We ran DFT (r2SCAN) on an O atom (bonded to 2 Ga and 1 Zn; 3.41 Å from the defect) at interstitial H (charge -1; as a hydroxyl; nearest metals Zn at 2.3 Å, In at 2.5 Å, In at 2.6 Å, In at 3.0 Å and Ga at 3.5 Å) in low-density a-InGaZnO4 (ρ = 5.53 g/cm³) (remark: such values missed their lab check; a learned potential made the glass; metals trap two of the electrons, and in HSE06 such forms are almost never as stable as charge +1; includes a lasting rearrangement of the glass) and found that its oxygen-17 quadrupolar coupling C_Q is 5.24 MHz and its EFG asymmetry parameter η is 0.35.